First-principles data

CsAgH4N2 [Pm] / DFT-PBEsol (remark: without LO-TO splitting) / ω_max(Γ) 3289 1/cm
SrPtO3 [Cmcm] / MVS (remark: doubtful) / orientationally averaged effective hole mass (harmonic average) 1.967 mₑ
BeAu2SiTe4 [I-4] / TASK (remark: doubtful) / electron band mass 0.10 mₑ
AlB4P5 [R3m] / PET-OMat-S (machine-learned potential) / G_VRH 99.06 GPa / Hill-averaged Young's modulus 234.8 GPa / elastic tensor component C11 248.6 GPa / elastic tensor component C12 34.46 GPa / elastic tensor component C13 59.83 GPa / elastic tensor component C33 329.0 GPa